Compound & Space group & Functional & Mean Bader charge (Ba) [e] & Mean Bader charge (Sr) [e] & Mean Bader charge (Mo) [e] & Mean Bader charge (O) [e] \\
\hline
Ba$_{2}$SrMoO$_{6}$ & P2$_{1}$/c, monoclinic & r2SCAN & 1.60 & 1.58 & 2.89 & -1.28 \\